Computed values

- R-3c Ga2O3(0001) on a P-6m2 WC(11-20) substrate: r2SCAN+rVV10 (remark: this method missed its lab check) electronic permittivity of the film along the normal 3.95
- P4/nmm LaOCl(001) on Pm-3m RuAl(100): r2SCAN+rVV10 (remark: this method missed its lab check) electronic permittivity of the film along the normal 3.95
- Pm-3m LaAlO3(110) on a Fm-3m CoSi2(110) substrate: r2SCAN+rVV10 (remark: this method missed its lab check) electronic permittivity of the film along the normal 4.47
- P42/nmc ZrO2(100), distorted by relaxation, on P42/mnm RuO2(100): r2SCAN+rVV10 (remark: this method missed its lab check) electronic permittivity of the film along the normal 5.26
- Cm ScAl3N4(010) on a 1L-MoS2 substrate: r2SCAN+rVV10 (remark: this method missed its lab check) electronic permittivity of the film along the normal 4.80
- Fm-3m ZrO2(110) (distorted by relaxation) on an Im-3m Nb(110) substrate: r2SCAN+rVV10 (remark: this method missed its lab check) electronic permittivity of the film along the normal 5.03
- Pnma LaYO3(100) on Fm-3m Au(110): r2SCAN+rVV10 (remark: this method missed its lab check) electronic permittivity of the film along the normal 4.32
- R-3m YOF(01-12) on Fm-3m Au(111): r2SCAN+rVV10 (remark: this method missed its lab check) electronic permittivity of the film along the normal 3.31
- P4_2/nmc HfO2(001) (distorted by relaxation) on an I4/mmm WSi2(001) substrate: r2SCAN+rVV10 (remark: this method missed its lab check) electronic permittivity of the film along the normal 4.54
- Pmc2_1 ScAlN2(010) on a P4_2/mnm MoO2(001) substrate: r2SCAN+rVV10 (remark: this method missed its lab check) electronic permittivity of the film along the normal 5.24
- P4_2/nmc ZrO2(001) on an Im-3m W(100) substrate: r2SCAN+rVV10 (remark: this method missed its lab check) electronic permittivity of the film along the normal 4.69
- Fm-3m SrF2(110) on a 1L-MoSe2 substrate: r2SCAN+rVV10 (remark: this method missed its lab check) electronic permittivity of the film along the normal 2.18
- P42/mnm MgF2(100) on P63/mmc Co(10-11): r2SCAN+rVV10 (remark: this method missed its lab check) electronic permittivity of the film along the normal 1.96
- C2/c Ta2O5(111) on an Im-3m W(100) substrate: r2SCAN+rVV10 (remark: this method missed its lab check) electronic permittivity of the film along the normal 5.03
- Pnma CaZrO3(100) on a 1L-WS2 substrate: r2SCAN+rVV10 (remark: this method missed its lab check) electronic permittivity of the film along the normal 4.32
- Fm-3m HfO2(110) (distorted by relaxation) on a Fm-3m Au(110) substrate: r2SCAN+rVV10 (remark: this method missed its lab check) electronic permittivity of the film along the normal 4.94
- P6_3/mmc BN(0001) on an I4/mmm WSi2(110) substrate: r2SCAN+rVV10 (remark: this method missed its lab check) electronic permittivity of the film along the normal 2.73
- P4_2/nmc ZrO2(101) on a Fm-3m Ir(111) substrate: r2SCAN+rVV10 (remark: this method missed its lab check) electronic permittivity of the film along the normal 5.12
- Ge3N4 on a Ge(001) substrate, slab 3 of 3: r2SCAN+rVV10 (remark: not checked against measurements) electronic permittivity of the film along the normal 4.77
- Pbca HfO2(010) on a P4_2/mnm MoO2(100) substrate, which rearranged: r2SCAN+rVV10 (remark: this method missed its lab check) electronic permittivity of the film along the normal 4.88
- P4/nmm LaOCl(001) on a 1L-InSe substrate: r2SCAN+rVV10 (remark: this method missed its lab check) electronic permittivity of the film along the normal 3.95
- Pnma YF3(111) on an Im-3m Ta(110) substrate: r2SCAN+rVV10 (remark: this method missed its lab check) electronic permittivity of the film along the normal 2.57
- Cm ScAl3N4(010) on a P-6m2 WN(0001) substrate, which rearranged: r2SCAN+rVV10 (remark: this method missed its lab check) electronic permittivity of the film along the normal 4.81
- Pnma YAlO3(001) on an Im-3m W(110) substrate: r2SCAN+rVV10 (remark: this method missed its lab check) electronic permittivity of the film along the normal 3.94
- I41/amd HfSiO4(110) on P63/mmc Ti(10-10): r2SCAN+rVV10 (remark: this method missed its lab check) electronic permittivity of the film along the normal 3.67
- P6_3/mmc BN(0001) on a P6_3/mmc Ti(0001) substrate: r2SCAN+rVV10 (remark: this method missed its lab check) electronic permittivity of the film along the normal 2.73
- Fm-3m CaF2(111) on P4/mmm TiAl(001): r2SCAN+rVV10 (remark: this method missed its lab check) electronic permittivity of the film along the normal 2.21
- I-42m Zr3GeO8(103) on Pm-3m NiAl(110): r2SCAN+rVV10 (remark: this method missed its lab check) electronic permittivity of the film along the normal 4.68
- P21/c La2Si2O7(001) on Fm-3m Al(100): r2SCAN+rVV10 (remark: this method missed its lab check) electronic permittivity of the film along the normal 3.27
- Ia-3 Lu2O3(110) on a Pm-3m RuAl(110) substrate: r2SCAN+rVV10 (remark: this method missed its lab check) electronic permittivity of the film along the normal 3.93
- Pca2_1 HfO2(100) on a Fm-3m ZrN(100) substrate: r2SCAN+rVV10 (remark: this method missed its lab check) electronic permittivity of the film along the normal 4.64
- Pbca HfO2(011) on an I4_1/amd Mo2N(101) substrate, which rearranged: r2SCAN+rVV10 (remark: this method missed its lab check) electronic permittivity of the film along the normal 4.80